Computed values

r2SCAN run on hexagonal Ti-Rh compound TiRh3 in #194, (0001) surface, 10.8 Å thick film finished: mean nearest-neighbor separation = 2.575 Å, separation of the film's two opposite outermost atomic planes = 8.636 Å, shortest interatomic distance = 2.525 Å
SG4 run on D024 Pt3Zr in #194, (0001) surface, 20.8 Å thick film finished: work function = 4.92 eV
v2-sregTM run on orthorhombic Pt2GeBi in #57 finished: density of states within about 0.4 eV of the Fermi energy = 0.451 states/eV per atom
MS-PBEl run on cubic V-Mn-Co compound VMn2Co in #225, (110) surface, 6.0 Å thick film (remark: doubtful) finished: net magnetic moment μ = 1.46 Bohr magnetons per atom
vdW-DF2 run on trigonal ordered Sr0.5Ca0.5ZnSn in #156, (11-20) surface, 4.7 Å thick film finished: calculated Eg = 0.25 eV
HSE06+D3(BJ) run on trigonal Sn3HfS6Se2 in #156, neutral S on the Sn site (site 3 of 3), 36-atom host supercell finished: calculated largest gap near EF = 1.167 eV, calculated E_gap (HOMO-LUMO) = 1.167 eV
r2SCAN run on PrCrO4 in I41/amd, (100) surface, 7.2 Å film finished: net magnetic moment μ = 0.50 Bohr magnetons per atom
PBEsol run on Hf-Ti-Mn-Rh compound HfTiMnRh, slab model of the (110) surface, thickness ≈ 9 Å finished: net magnetic moment μ = 0.22 Bohr magnetons per atom
PBEsol run on rock-salt NaH, neutral vacancy on the H sublattice, 54-atom host supercell finished: calculated largest gap near EF = 2.275 eV, calculated E_gap (HOMO-LUMO) = 1.028 eV
N12 run on Sr2Ni4SnSb3 in P-4m2, neutral Ni-on-Sb antisite (4-fold site), 30-atom cell, from the pure elements (remark: doubtful: it includes the strain energy of another functional's geometry) finished: energy of formation = 1.73 eV
HSE06 run on rhombohedral ordered In0.75Ga0.25P0.25Sb0.75 in #160, (11-20) surface, 6.6 Å thick film finished: IP = 5.09 eV
MS-B86bl run on LuPb2 in I4/mmm, (101) surface, 14.5 Å film (remark: doubtful: it includes the strain energy of another functional's geometry) finished: specific surface energy = 0.64 J/m^2
optB88-vdW run on orthorhombic barium aluminum germanide Ba7Al4Ge9 in #42 finished: density of states within about 0.4 eV of the Fermi energy = 0.345 states/eV per atom
HSE06 run on orthorhombic Nb-Sn compound NbSn5 in #51, neutral Nb on the Sn site (10-fold site), 24-atom host supercell finished: density of states within about 0.4 eV of the Fermi energy = 0.380 states/eV per atom
HSE06 run on monoclinic chromium tungsten nitride CrWN2 in #8, Nb atom occupying a W lattice site, 1 of 8 replaced (remark: doubtful: it includes the strain energy of another functional's geometry) finished: substitution energy E_sub = -2.61 eV
PET-OMAD-S (machine-learned potential) run on Si3As4 in P-43m, P substituting for As, 1 in 16 finished: substitution energy E_sub = -0.16 eV
HSE06 run on rhombohedral indium aluminum arsenide In5AlAs6 in #146 finished: calculated largest gap near EF = 0.847 eV, calculated E_gap (HOMO-LUMO) = 0.847 eV
r2SCAN+SOC run on tetragonal Ti-Ag compound Ti2Ag in #139, Hf atom occupying an Ag lattice site, 1 of 9 replaced (remark: doubtful: it includes the strain energy of another functional's geometry) finished: substitution energy E_sub = 0.99 eV
HISS run on orthorhombic molybdenum carbide Mo2C in #60, (110) surface, 3.7 Å thick film finished: work function = 3.51 eV [expt.: Mo2C (phase not stated): work function 4.74 eV]
PBEsol run on rhombohedral ordered Hg0.2Zn0.8Se0.4Te0.6 in #160, (11-20) surface, 4.2 Å thick film finished: IP = 5.46 eV
PBEsol run on LaNiCuGa in R3m finished: mean atomic volume = 18.3 Å3/atom
r2SCAN run on keithconnite (Pd20Te7) finished: density of states within about 0.4 eV of the Fermi energy = 0.424 states/eV per atom
HSE06 run on trigonal ordered Hf1.5Zr0.5BiAs in #156, (11-20) surface, 7.8 Å thick film finished: calculated Eg = 0.00 eV
LDA run on tetragonal MgSO4 in #141 (remark: doubtful: it includes the strain energy of another functional's geometry) finished: ΔHf = -2.30 eV per atom [expt.: MgSO4 (phase not stated): formation enthalpy -1261.2 kJ/mol (298 K)]